DFT results

| Compound | Symmetry | expt. | Functional | Θ_D (elastic) [K] |
|---|---|---|---|---|
| orthorhombic tantalum vanadium silicide TaV₂Si₆ | C222 | - | GGA-PBEsol | 680.4 |
| tetragonal ordered Cs₁.₅Rb₀.₅S | P4̄m2 | - | GGA-PBEsol | 128.9 |
| BaNiSnSb | Cmcm | - | GGA-PBEsol | 232.0 |
| trigonal barium tin telluride BaSn₂Te₃ | P3̄m1 | - | GGA-PBEsol | 199.0 |
| tetragonal ordered Cd₀.₄Zn₀.₆S₀.₈Se₀.₂ | I4̄m2 | - | GGA-PBEsol | 268.8 |
| tetragonal intermetallic MgIrZn₂ | P4/mmm | - | HSE | 316.5 |
| rhombohedral As1 C1 Ti2 | R3m | - | SevenNet-0 (machine-learned potential) | 444.9 |
| trigonal scandium yttrium nitride ScYN₂ | P3̄m1 | - | r²SCAN | 727.5 |
| rhombohedral Ge1 O8 Se2 Tl2 | R3̄m | - | GGA-PBEsol | 177.1 |
| Mg4AsPN6 | Cm | - | PET-OMat-S+D3(BJ) (machine-learned potential) | 689.0 |
| trigonal zinc tin selenide ZnSnSe | P3m1 | - | LDA | 249.6 |
| orthorhombic palladium platinum germanide PdPt₅Ge₃ | Amm2 | - | PET-OMat-S (machine-learned potential) | 174.5 |
| orthorhombic copper germanium selenide | - | Debye temperature = 168 K | GGA-PBEsol | 264.8 |
| rhombohedral zirconium indium carbide Zr₂InC | R3̄m | - | GGA-PBEsol | 425.1 |
| tetragonal intermetallic MgNi₂Ga | P4/mmm | - | GGA-PBEsol | 397.1 |
| rhombohedral H1 Lu1 O1 | R3̄m | - | GGA-PBEsol | 384.2 |